crystal & space group & system & theory & remark & result \\
\hline
2H-WS2 & No. 194 & Ag atom occupying a W lattice site (Ag_W), using elemental reference phases for the atomic chemical potentials & rev-vdW-DF2 with HSE06 band edges & not checked against measurements & midgap formation energy 6.15 eV; ground-state defect charge for EF − EV = Eg/2 -1 e \\
B-Ta2O5 & No. 15 & interstitial As atom (As_i), using elemental reference phases for the atomic chemical potentials & HSE & a lower state may be missing; an unsure finite-size correction; not checked against measurements & midgap formation energy 0.24 eV; ground-state defect charge for EF − EV = Eg/2 5 e; formation energy (charge +5, Fermi level at VBM) -11.66 eV \\
rhombohedral YOF & No. 166 & H atom occupying a F lattice site (H_F), using elemental reference phases for the atomic chemical potentials & rev-vdW-DF2 with HSE06 band edges & not checked against measurements & midgap formation energy 5.03 eV; ground-state defect charge for EF − EV = Eg/2 0.00 e \\
ordered Hf0.5Zr0.5O2 & No. 65 & Al atom occupying a Zr lattice site (Al_Zr), using elemental reference phases for the atomic chemical potentials & rev-vdW-DF2 with HSE06 band edges & not checked against measurements & midgap formation energy 2.51 eV; ground-state defect charge for EF − EV = Eg/2 -1 e \\
C & Fd-3m & Ni on C's site, with the pure elements as reservoirs & r²SCAN with HSE06 band edges & not checked against measurements & midgap formation energy 7.76 eV; ground-state defect charge for EF − EV = Eg/2 0.00 e \\
c-Si & - & substitutional Sr atom (Sr_Si), using elemental reference phases for the atomic chemical potentials & rev-vdW-DF2 with HSE06 band edges & not converged with the cell's size; not checked against measurements & midgap formation energy 2.93 eV; ground-state defect charge for EF − EV = Eg/2 0.00 e \\
ordered inverse spinel Zn2SnO4 & No. 91 & In atom occupying a Zn lattice site (In_Zn), 4a site, 6-fold coordinated by O, average neighbour distance 2.13 Å, with elemental reservoirs & rev-vdW-DF2 with HSE06 band edges & not checked against measurements & midgap formation energy -0.80 eV; ground-state defect charge for EF − EV = Eg/2 1 e \\
calcium fluoride CaF2 & No. 225 & Sn atom occupying a Ca lattice site (Sn_Ca), using elemental reference phases for the atomic chemical potentials & HSE & not checked against measurements & midgap formation energy 6.01 eV; ground-state defect charge for EF − EV = Eg/2 0.00 e; formation energy (charge +2, Fermi level at VBM) -2.77 eV; formation energy (charge 0, Fermi level at VBM) 6.01 eV; formation energy (charge -2, Fermi level at VBM) 22.63 eV; formation energy (charge -3, Fermi level at VBM) 31.11 eV \\
ordered In0.125Al0.875N & No. 8 & interstitial P atom (P_i), ordered structure, atoms exchanged with the bulk elements & r²SCAN with HSE06 band edges & a lower state may be missing; not checked against measurements & midgap formation energy 6.03 eV; ground-state defect charge for EF − EV = Eg/2 1 e \\
cubic Y2O3 & No. 206 & Pb atom occupying an Y lattice site (Pb_Y), 8a site, 6-fold coordinated by O, average neighbour distance 2.28 Å, with elemental reservoirs & r²SCAN with HSE06 band edges & not checked against measurements & midgap formation energy 7.36 eV; ground-state defect charge for EF − EV = Eg/2 -1 e \\
CuAu-I Ga0.5Al0.5As & - & Be atom occupying an Al lattice site (Be_Al), ordered structure, atoms exchanged with the bulk elements & rev-vdW-DF2 with HSE06 band edges & not checked against measurements & midgap formation energy 0.48 eV; ground-state defect charge for EF − EV = Eg/2 -1 e \\
tetragonal BaTiO3 & P4mm & Hf on Ba's site, with the pure elements as reservoirs & r²SCAN with HSE06 band edges & the perfect host is probably unstable at 0 K; not checked against measurements & midgap formation energy -1.57 eV; ground-state defect charge for EF − EV = Eg/2 2 e \\
zinc-blende InAs & No. 216 & Li atom occupying an In lattice site (Li_In), using elemental reference phases for the atomic chemical potentials & r²SCAN+rVV10 with HSE06 band edges & not checked against measurements & midgap formation energy 1.34 eV; ground-state defect charge for EF − EV = Eg/2 -2 e \\
wurtzite AlN & P63mc & Zn on Al's site, with the pure elements as reservoirs & rev-vdW-DF2 with HSE06 band edges & not checked against measurements & midgap formation energy 3.21 eV; ground-state defect charge for EF − EV = Eg/2 -1 e \\
hexagonal CdS & - & C atom occupying a S lattice site (C_S), using elemental reference phases for the atomic chemical potentials & HSE & not checked against measurements & midgap formation energy 6.78 eV; ground-state defect charge for EF − EV = Eg/2 0.00 e; formation energy (charge +3, Fermi level at VBM) 4.57 eV; formation energy (charge +2, Fermi level at VBM) 5.01 eV; formation energy (charge 0, Fermi level at VBM) 6.78 eV; formation energy (charge -1, Fermi level at VBM) 7.96 eV \\
zinc-blende InSb & F-43m & interstitial As, with the pure elements as reservoirs & rev-vdW-DF2 with HSE06 band edges & an unsure finite-size correction; a lower state may be missing; not checked against measurements & midgap formation energy 1.74 eV; ground-state defect charge for EF − EV = Eg/2 1 e \\
zinc-blende BP & No. 216 & Si atom occupying a B lattice site (Si_B), using elemental reference phases for the atomic chemical potentials & rev-vdW-DF2 with HSE06 band edges & not checked against measurements & midgap formation energy 2.10 eV; ground-state defect charge for EF − EV = Eg/2 1 e \\
cubic BAs & - & Cl atom occupying an As lattice site (Cl_As), using elemental reference phases for the atomic chemical potentials & HSE & not checked against measurements & midgap formation energy 4.40 eV; ground-state defect charge for EF − EV = Eg/2 0.00 e; formation energy (charge +2, Fermi level at VBM) 3.19 eV; formation energy (charge +1, Fermi level at VBM) 3.62 eV; formation energy (charge 0, Fermi level at VBM) 4.40 eV \\
α-Si3N4 & P31c & Ba on Si's site, on the 6c site with 4 N neighbours at a mean 1.74 Å, with the pure elements as reservoirs & r²SCAN with HSE06 band edges + a polaron self-interaction correction & not converged with the cell's size; not checked against measurements & midgap formation energy 5.35 eV; ground-state defect charge for EF − EV = Eg/2 -1 e \\
hafnium oxide HfO2 & No. 29 & Ag atom occupying a Hf lattice site (Ag_Hf), using elemental reference phases for the atomic chemical potentials & r²SCAN with HSE06 band edges & not checked against measurements & midgap formation energy 10.37 eV; ground-state defect charge for EF − EV = Eg/2 -3 e \\
molybdenite (MoS2) & No. 194 & interstitial K atom (K_i), using elemental reference phases for the atomic chemical potentials & r²SCAN+rVV10 with HSE06 band edges & a lower state may be missing; not converged with the cell's size; not checked against measurements & midgap formation energy 0.85 eV; ground-state defect charge for EF − EV = Eg/2 1 e \\
rutile (TiO2) & - & Na atom occupying a Ti lattice site (Na_Ti), using elemental reference phases for the atomic chemical potentials & HSE & a hybrid suits this metal reservoir poorly; not checked against measurements & midgap formation energy 7.24 eV; ground-state defect charge for EF − EV = Eg/2 -3 e; formation energy (charge +1, Fermi level at VBM) 9.25 eV; formation energy (charge -3, Fermi level at VBM) 12.35 eV \\
4H-SiC & P63mc & Pb on C's site, on the 2b site with 4 Si neighbours at a mean 1.88 Å, with the pure elements as reservoirs & r²SCAN with HSE06 band edges & not converged with the cell's size; not checked against measurements & midgap formation energy 9.86 eV; ground-state defect charge for EF − EV = Eg/2 0.00 e \\
GeAsSe & No. 52 & I atom occupying a Se lattice site (I_Se), using elemental reference phases for the atomic chemical potentials & rev-vdW-DF2 with HSE06 band edges & not checked against measurements & midgap formation energy 0.80 eV; ground-state defect charge for EF − EV = Eg/2 1 e \\
bixbyite In2O3 & - & interstitial Fe atom (Fe_i), using elemental reference phases for the atomic chemical potentials & rev-vdW-DF2 with HSE06 band edges & a lower state may be missing; an unsure finite-size correction; not checked against measurements & midgap formation energy -0.05 eV; ground-state defect charge for EF − EV = Eg/2 3 e \\
ordered Ge0.25Si0.75 & No. 115 & Sr atom occupying a Ge lattice site (Sr_Ge), ordered structure, atoms exchanged with the bulk elements & r²SCAN with HSE06 band edges & not converged with the cell's size; not checked against measurements & midgap formation energy 3.20 eV; ground-state defect charge for EF − EV = Eg/2 0.00 e \\
zinc-blende Ge0.5Si0.5 & - & Sb atom occupying a Ge lattice site (Sb_Ge), using elemental reference phases for the atomic chemical potentials & r²SCAN with HSE06 band edges & not checked against measurements & midgap formation energy 0.82 eV; ground-state defect charge for EF − EV = Eg/2 1 e \\
rutile MgF2 & - & interstitial Zn atom (Zn_i), using elemental reference phases for the atomic chemical potentials & r²SCAN with HSE06 band edges & a lower state may be missing; the guest may have taken a host atom's site; an unsure finite-size correction; not checked against measurements & midgap formation energy 2.13 eV; ground-state defect charge for EF − EV = Eg/2 2 e \\
ordered Sc0.125Al0.875N & No. 8 & B atom occupying a Sc lattice site (B_Sc), ordered structure, atoms exchanged with the bulk elements & r²SCAN with HSE06 band edges & not checked against measurements & midgap formation energy 2.13 eV; ground-state defect charge for EF − EV = Eg/2 0.00 e \\
2H-WSe2 & No. 194 & Ta atom occupying a W lattice site (Ta_W), using elemental reference phases for the atomic chemical potentials & r²SCAN+rVV10 with HSE06 band edges & not checked against measurements & midgap formation energy -1.36 eV; ground-state defect charge for EF − EV = Eg/2 -1 e \\
aluminum antimonide AlSb & No. 216 & Si atom occupying an Al lattice site (Si_Al), using elemental reference phases for the atomic chemical potentials & HSE & not checked against measurements & midgap formation energy 1.44 eV; ground-state defect charge for EF − EV = Eg/2 1 e; formation energy (charge +1, Fermi level at VBM) 0.57 eV; formation energy (charge 0, Fermi level at VBM) 1.99 eV; formation energy (charge -1, Fermi level at VBM) 3.53 eV \\
tetragonal rutile SnO2 & - & F atom occupying an O lattice site (F_O), using elemental reference phases for the atomic chemical potentials & HSE & not checked against measurements & midgap formation energy -1.85 eV; ground-state defect charge for EF − EV = Eg/2 1 e; formation energy (charge +1, Fermi level at VBM) -3.28 eV \\